Calculated properties

With dielectric-dependent range-separated hybrid r2SCAN, we obtain for I on Se's site in free-standing monolayer InSe (remark: a shallow level, mostly set by the cell's size; depends on the cell's size; such values missed their lab check) a transition level above valence band (+1/0) of 2.44 eV, a transition level below conduction band (+1/0) of 0.74 eV and a transition level relative to the vacuum level (+1/0) of -4.50 eV.
Calculations on the N_F defect in alpha-aluminum fluoride (R3̄c) with DD-RSH-CAM (remark: the carriers may be the host's own; a charge may not be stable; the host's gap may be too wide) yield a transition level above valence band (+4/+3) of 2.23 eV and a transition level below conduction band (+4/+3) of 13.29 eV.
With DD-r2SCAN, we obtain for Mg on Ga's site next to a vacancy of O in β-Ga2O3 (C2/m) (in its lowest form at each charge) (remark: its two charges lie on unlike sites or axes; not checked against measurements) a transition level above valence band (+1/-1) of 3.68 eV, a pressure coefficient of the transition level's height above the valence band (+1/-1) of -23 meV/GPa and a pressure coefficient of the transition level's depth below the conduction band (+1/-1) of 67 meV/GPa.
With r²SCAN, we obtain for the C_O defect in monoclinic hafnium oxide (on the O site with 3 Hf neighbours at a mean 2.08 Å, net spin 1 μB at charge +3 and 0 μB at charge +2) (remark: it has rearranged away from the named sites; one charge is never the lowest (negative U); the spin is unsure; this method missed its lab check) a transition level above valence band (+3/+2) of 2.24 eV and a transition level below conduction band (+3/+2) of 2.35 eV.
Calculations on the Mg_Ga defect in indium gallium zinc oxide (ZnInGaO₄) (R3m) with DD-RSH-CAM (remark: a lower state may be missing; the carriers may be the host's own; a charge may not be stable; the host's gap may be too wide; this method missed its lab check) yield a transition level above valence band (+1/0) of 1.31 eV and a transition level below conduction band (+1/0) of 3.16 eV.
With rev-vdW-DF2, we obtain for Hf on Mo's site beside a vacancy of Te in free-standing monolayer 2H-MoTe2 (remark: such values missed their lab check) a transition level above valence band (+1/0) of 0.05 eV, a transition level below conduction band (+1/0) of 1.06 eV, a transition level relative to the vacuum level (+1/0) of -5.03 eV, a transition level above valence band (0/-1) of 0.33 eV, a transition level below conduction band (0/-1) of 0.77 eV and a transition level relative to the vacuum level (0/-1) of -4.75 eV.
With G0W0@r2SCAN + r2SCAN relaxation energies, we obtain for the Asᵢ defect in cubic boron nitride (remark: a lower state may be missing; not converged with the cell's size; the host's gap may be too narrow; the guest may have taken a host atom's site; not checked against measurements) a transition level above valence band (+1/0) of 3.48 eV.
Calculations on the Cr_Al defect in ordered In₀.₁₂₅Al₀.₈₇₅N (Cm) (an ordered alloy, on the 4b site with 4 N neighbours at a mean 1.89 Å) with G0W0@r2SCAN + r2SCAN relaxation energies (remark: less sure for a partly filled d or f shell; a charge may not be stable; an unsure finite-size correction; the host's gap may be too narrow; not converged with the cell's size; not checked against measurements) yield a transition level above valence band (+3/+2) of 0.20 eV.
Calculations on the P_O defect in B4 zinc oxide with r2SCAN with HSE06 band edges (remark: the host's gap may be too narrow; this method missed its lab check) yield a transition level above valence band (0/-1) of 1.85 eV and a transition level below conduction band (0/-1) of 0.69 eV. In experiments on ZnO (P63mc), the defect level above the valence band is 130 meV (for P, acceptor, P on O site) and the defect level above the valence band is 130 meV (for P, acceptor, O site).
With dielectric-dependent range-separated hybrid r2SCAN, we obtain for Ni_Hf in free-standing monolayer 1T-HfS₂ (remark: the defect holds the carrier little better than the perfect sheet does; a charge is only barely stable; such values missed their lab check) a transition level above valence band (+2/+1) of 0.19 eV, a transition level below conduction band (+2/+1) of 2.87 eV and a transition level relative to the vacuum level (+2/+1) of -7.31 eV.
Calculations on the Alᵢ defect in zinc-blende gallium arsenide (F4̄3m) with HSE06 (remark: a charge may not be stable; a lower state may be missing; the guest may have taken a host atom's site; spin-orbit coupling matters here, and is left out; this method missed its lab check) yield a transition level above valence band (+3/+1) of 0.21 eV and a transition level below conduction band (+3/+1) of 1.15 eV.
With DD-r2SCAN, we obtain for the Cu_Sn defect in rutile tin dioxide (in its lowest form at each charge) (remark: the spin is unsure; not checked against measurements) a transition level above valence band (0/-1) of 1.40 eV, a pressure coefficient of the transition level's height above the valence band (0/-1) of -3 meV/GPa and a pressure coefficient of the transition level's depth below the conduction band (0/-1) of 57 meV/GPa.